Simulation summary

Al2InP3 (space group P6322), -1.2% biaxial strain in the (10-10) plane
functional: r2SCAN
density of states N(E) averaged over approximately EF ± 0.4 eV: 0.266 states/eV per atom
strain energy: 2.670 meV per atom
direction-averaged in-plane stress σip (positive for tension): -2.158 GPa